LiSc2BiO6 [R3] / r²SCAN+D3(BJ) / electron effective mass m*: 0.79 mₑ
cesium peroxide [Immm] / GGA-PBEsol / electron effective mass m*: 0.55 mₑ